First-principles data

wurtzite Al0.67Sc0.33N(0001) film sandwiched between two Al(111) electrodes under short-circuit boundary conditions, 8 cation planes thick, ordered alloy with zigzag chains of the rarer cation, fcc Al strained to fit the film, abrupt single-domain model, polarized from bottom to top, with one N moved from the film's outermost layer into the electrode at the top interface, one per 55 Å², neutral cell by RPBE on r2SCAN+rVV10 geometries (remark: not checked against measurements; an electrode reconstructed) => energy to move that N into the electrode 2.54 eV